First-principles data

otherwise H-covered Si(001)-2×1, band of the rock of SiH3 bonded to Si (2 modes per cell) at the reacting site after the step Si2H6(g) → SiH3* + SiH3* (at the two atoms of one dimer (bare Si and bare C)), 2.4 nm² cell / PBEsol (remark: not checked against measurements; the product may have lower forms; rough, from few k-points) / in-plane IR intensity per cell (x + y): 0.5 km/mol
pristine Mo(110) slab, band of the up-and-down vibration of H bonded to three Mo (mixed with the in-plane vibration of H bonded to three Mo; one mode per cell) at the reacting site before the step SiH3* → SiH2* + H* (earlier: SiH4 dissociates at its bond to H), 1.1 nm² surface cell / PBEsol (remark: not checked against measurements) / infrared band strength per cell for out-of-plane polarisation: 0.1 km/mol
α-cristobalite SiO₂(101) with a single-silanol density of 4.9 nm⁻², band of the bend of OH bonded to Hf and Si (mixed with the wag of NH2 bonded to Hf and N; one mode per cell) at the reacting site after the step O-HfCl3* + N2H4 → O-HfCl2(NHNH2)* + HCl (earlier: HfCl4 binds at O-H and loses Cl as HCl), 1.6 nm² surface cell / r²SCAN+rVV10 (remark: not checked against measurements; the product may have lower forms) / infrared band strength per cell for out-of-plane polarisation: 280 km/mol
NH₂/NH-terminated β-Si₃N₄(0001) (6.0 NH₂ nm⁻², 6.0 NH nm⁻²), band of the twist of NH2 bonded to Hf and Si (mixed with the rock of NH2 bonded to Hf and Si; the lower in wavenumber of 2 such; one mode per cell) at the reacting site after the step N-HfCl2(NH2)* + NH3 → N-HfCl(NH2)2* + HCl (earlier: HfCl4 binds at N-H and loses Cl as HCl, then NH3 replaces the grafted group's Cl with NH2, releasing HCl), 1.5 nm² surface cell / PBEsol (remark: not checked against measurements; the product may have lower forms; rough, from few k-points) / in-plane IR intensity per cell (x + y): 18 km/mol
amorphous InGaZnO₄ with 6.9 OH/nm², band of the O-H stretch of hydrogen-bonded OH bonded to Ga and In (one mode per cell) at the reacting site before the step O-ZrCl3* + H2O → O-ZrCl2(OH)* + HCl (earlier: ZrCl4 binds at O-H and loses Cl as HCl), 1.2 nm² surface cell / r²SCAN+rVV10 (remark: not checked against measurements; one small patch, and a learned potential made the glass; other bonds also changed, which the equation doesn't show) / infrared band strength per cell for out-of-plane polarisation: 13 km/mol
hydroxylated monoclinic HfO2(001), with 7.6 bridging OH per nm², band of the Mo-Cl stretch of Cl bonded to Mo (one mode per cell) at the reacting site after the step O-H* + MoO2Cl2 → O-MoO2Cl* + HCl, 1.1 nm² cell / PBEsol (remark: not checked against measurements; the product may have lower forms; less sure, as it couples to atoms that were held; rough, from few k-points) / in-plane IR intensity per cell (x + y): 110 km/mol
OH-terminated α-Al₂O₃(0001) with 15.3 bridging OH nm⁻², band of the bend of CH bonded to two C (mixed with the C-C stretch of CH bonded to two C; the 2nd highest in wavenumber of 9 such; one mode per cell) at the reacting site after the step O-H* + SiPh(OMe)3 → O-SiPh(OMe)2* + MeOH, 1.4 nm² surface cell / r²SCAN+rVV10 (remark: not checked against measurements; the product may have lower forms) / infrared band strength per cell for out-of-plane polarisation: 0.0 km/mol
AlN(10-10), with one OH on each top Al and one H on each top N, band of the symmetric N-C stretch of CH3 bonded to N (mixed with the rock of CH3 bonded to N; 3 modes per cell) at the reacting site after the step O-H* + Hf(NMe2)4 → O-Hf(NMe2)3* + HNMe2, 0.9 nm² cell / r²SCAN+rVV10 (remark: not checked against measurements; noisy force constants; the product may have lower forms) / infrared band strength per cell for out-of-plane polarisation: 25 km/mol